DFT results

DFT (r2SCAN) predicts that Mg2As2O7 (C2/m) (on the lattice of Mg2Ta2O7) has a calculated bandgap energy of 3.13 eV. PET-OMat-S (machine-learned potential) predicts that Hg3Mg2SSe4 (R3m) has a lowest optical phonon frequency at Γ (imaginary shown as negative) of 19.90 1/cm. DFT (r2SCAN) predicts that Ni2Ru3Y (P6/mmm) has a calculated bandgap energy of 0.00 eV. EAM (force field) gives Al2NiAgCo4 (Cmmm) a V/N of 13.4 Å³/atom.